Calculated properties

We ran r2SCAN meta-GGA on the (10-1) surface of Tm2MgTiO6 [P21/c] and found that its surface energy γ is 1.64 J m-2.
We ran HSE06, as a correction to r2SCAN+rVV10 on AgSi2P3(010) [Cc] (against: water) and found that its ionization energy I from DFT-HSE06 is 5.19 eV and its HSE06 electron affinity is 4.31 eV.
We ran a learned potential, harmonic, on a structure that the potential relaxed and DFT didn't on Ga(NO2)(NO3)4 [I-4] and found that its lowest Γ-point optical phonon frequency from a machine-learned potential (negative if imaginary) is -5 cm⁻¹, its highest Γ-point phonon frequency without LO-TO splitting (machine-learning potential) is 2444 cm⁻¹, its minimum phonon frequency over cell-doubling q-points with a machine-learned interatomic potential (negative values denote imaginary frequencies) is -17 cm⁻¹, its MLIP minimum phonon frequency ω_min (negative if imaginary, otherwise 0) is -18 cm⁻¹ and its maximum phonon frequency (machine-learning potential) is 2452 cm⁻¹.
When CeCuAsN [P4/nmm] is calculated with r2SCAN meta-GGA, the formation energy from the elements is -1.03 eV/atom.